compound, space group, functional, calculated band gap [eV]
BaLaZr2O5 (barium lanthanum zirconium oxide), "P4/mmm, #123", r2SCAN+D3(BJ)-ATM, 0.00